Calculated properties

P21/c Ca3WO6(10-1) on P-4m2 AlGaAs2(100) [zincblende (110)] by r²SCAN+rVV10 -> interfacial work of separation 1.82 J m⁻², d_min (film–substrate) 1.76 Å, interface dipole -1.56 eV